Simulation summary

According to DFT-r2SCAN, BaMgCu2 [R-3m, no. 166] (remark: without LO-TO splitting) has a highest Γ-point phonon frequency of 280 cm-1.
According to DFT-PBEsol, Ba2ZnAgN [P4/mmm] (remark: without LO-TO splitting) has a highest Γ-point phonon frequency of 630 cm-1.
At the DFT-r2SCAN level, Ga3NAs2 [P3m1, no. 156] (remark: without LO-TO splitting) shows a highest Γ-point phonon frequency of 621 cm-1.
According to DFT-PBEsol, BeNaAgSiSe4 [I-4, no. 82] (uniaxial [110] strain of -2.4%) (remark: without LO-TO splitting) has a highest Γ-point phonon frequency of 504 cm-1.